DFT results

## CuZnNI [R3m]
SevenNet-0 (machine-learned potential) results
E_f: 0.34 eV per atom

## Nd2CrAl3 [P6_3/mmc]
DFT (PBE) results
E_f: -0.21 eV per atom

## RuCoIrSi6 [Imm2]
PET-OMat-S (machine-learned potential) results
E_f: -0.43 eV per atom

## Al4N3As [Pmm2]
r2SCAN meta-GGA results
remark: doubtful: it includes the strain energy of another functional's geometry
E_f: -1.07 eV per atom

## ScInGa2O6 [R3]
RPBE results
remark: doubtful: it includes the strain energy of another functional's geometry
E_f: -1.98 eV per atom

## WMo [Cmmm]
SCAN results
E_f: 0.02 eV per atom

## Li2NbSbO6 [R3]
revPBE results
remark: doubtful: it includes the strain energy of another functional's geometry
E_f: -1.96 eV per atom

## β-dichromium nitride [P-31m]
DFT (PBE) results
E_f: -0.52 eV per atom
experimental value: formation enthalpy -125.52 kJ/mol, or -0.43364 eV/atom (single crystal, 298.15 K, adopted from combustion calorimetry and nitrogen equilibrium pressures)

## Ge2InTaO6 [P4/mmm]
MACE-MPA-0 (machine-learned potential) results
E_f: -1.62 eV per atom

## SnGe2 [P-6m2]
rSCAN results
remark: doubtful: it includes the strain energy of another functional's geometry
E_f: 0.07 eV per atom

## Sr4Ga2PN [Amm2]
DFT (PBE) results
E_f: -0.49 eV per atom

## K6Cl5Br [Cmmm]
DFT (PBE) results
remark: doubtful: it includes the strain energy of another functional's geometry
E_f: -1.88 eV per atom